| compound | system | method | remark | energy required to form a Mo vacancy [eV] | Mo self-interstitial formation energy [eV] |
|---|---|---|---|---|---|
| Mo self-diffusion along the Σ19 (116)[1-10] symmetric tilt grain boundary in bcc Mo | - | RPBE | the same calculation in r2SCAN missed its lab check | 0.98 | 0.32 |
| Mo self-diffusion along the coincidence interface of Mo(110) with TiN(001) | 12:10 supercell match, relative rotation 26.2°, with the strain (-1.9% and -4.1%) applied to TiN | DFT-PBEsol | the same calculation in r2SCAN missed its lab check; an idealized interface | 1.68 | 1.14 |